According to PBEsol, Hg substituting for In in InAl6Sb7 in R3m (1 in 4) has a substitution energy of 0.5 eV.
At the MACE-MPA-0 (machine-learned potential) level, BaMgSi in Pnma, orthorhombic shows a shear modulus (Hill average) of 18.16 GPa, a Young's modulus (Hill average) of 46.89 GPa, a Poisson's ratio (Hill average) of 0.291, a longitudinal speed of sound in a polycrystal of 4.061 km/s, a transverse speed of sound in a polycrystal of 2.205 km/s and an elastic Debye temperature of 240.9 K.
According to MACE-MPA-0 (machine-learned potential), Zr5AgIn4 in P4/mmm, tetragonal (remark: without LO-TO splitting) has a highest zone-center phonon of 164 cm⁻¹.
At the MACE-MPA-0 (machine-learned potential) level, Mn2GaGe in I4mm shows a lowest optical phonon at the zone centre (negative if imaginary) of 89.83 cm⁻¹.
According to r2SCAN, Ba substituting for Nb in Ca2Nb2O7 in Fd-3m (1 in 8) has a substitution energy of 8.1 eV.
At the PET-MAD-S 1.6 (machine-learned potential) level, Sr6AsP2At3 in C2/m, monoclinic shows a transverse speed of sound in a polycrystal of 1.736 km/s and an elastic Debye temperature of 172.2 K.
According to rev-vdW-DF2, an antimony-for-silver substitution (SbAg) in 3R-AgInO2 (1 out of 7) has a net spin moment of the cell of 1.926 μB.
According to HSE06, a cobalt-for-gold substitution (CoAu) in BaLaAuTe3 in Cmcm, orthorhombic (1 out of 6) has a computed widest gap near the Fermi level of 1.208 eV, a computed gap between filled and empty levels of 1.208 eV, a net spin moment of the cell of 2 μB and a largest spin moment on one atom of 1.968 μB.
According to r²SCAN+SOC, the (110) surface of LuPo in Fm-3m (8.7 Å film) has a work function of 3.4 eV.
At the SevenNet-l3i5 (machine-learned potential) level, Co2Pt2Ni3 in Cm, monoclinic shows a volume of 13 Å³ per atom.
According to r2SCAN, TiFeSi (010) in Pnma, orthorhombic (7.7 Å thick) has a density of states within about 0.2 eV of the Fermi level of 0.527 states/eV per atom, a spin polarisation near the Fermi level of -26.62 % and a largest spin moment on one atom of 2.237 μB.
According to r2SCAN, InBiSb in P6_3/mmc, hexagonal has a density of 8.319 g/cm³, a mean distance to the nearest neighbour of 3.194 Å, a mean distance from Bi to its 11 nearest neighbours of 3.460 Å and a mean distance from Sb to its 11 nearest neighbours of 3.460 Å.
At the HSE06 level, KRhF6 in R-3 shows a formation energy of -1.9 eV per atom.
According to EAM (force field), Pt4Ag in I4/m, tetragonal has a bulk modulus of 267 GPa.
According to PBEsol, Mo2CoNi2Si4 (10-10) in P-3m1, trigonal (6.5 Å thick) has a work function of 4.8 eV.
According to r2SCAN, Zr3ZnIn2 (110) in P4/mmm, tetragonal (4.4 Å thick) has a mean distance to the nearest neighbour of 2.911 Å, a distance between the film's outermost nuclei of 2.383 Å and a shortest distance between two atoms of 2.698 Å.
According to r²SCAN+rVV10, a selenium-for-iodine substitution (SeI) (next to 2 In, 3 Rb and 1 Tl) in Rb2TlInI4 in P2/m, monoclinic (1 out of 16) (remark: doubtful: it includes the strain energy of another functional's geometry) has a substitution energy of 1.7 eV.
At the AM05 level, Mg4ScZn5 (110) in P4/mmm, tetragonal (4.6 Å thick) (remark: doubtful: the cells may differ in a second way, such as a distortion that only some of them made, so their differences needn't come from the stated change) shows a density of states within about 0.2 eV of the Fermi level of 0.418 states/eV per atom.
According to HSE12s, a sheet of HfMoSn2Se8 in C2/m (2 layers) (remark: not the ground state) has a magnetic moment of 0.2 μB per atom.
At the PBEsol level, CaRuGa2 (11-20) in R-3m, rhombohedral (10.5 Å thick) shows a surface energy of 1.4 J/m².
At the r2SCAN level, spinel Sn3N4 in Fd-3m shows a volume of 13 Å³ per atom.
According to SevenNet-0 (machine-learned potential), AgCo2NiF8 (010) in Cmmm, orthorhombic (10.2 Å thick) (remark: not the ground state) has a surface energy of 0.3 J/m².
According to mBEEF, wolframite-type GaTaO4 in P2/c (remark: doubtful: it includes the strain energy of another functional's geometry) has a formation energy of -2.6 eV per atom.
According to HSE06, Pt3Si in Pnma, orthorhombic has a density of states within about 0.4 eV of the Fermi level of 0.208 states/eV per atom.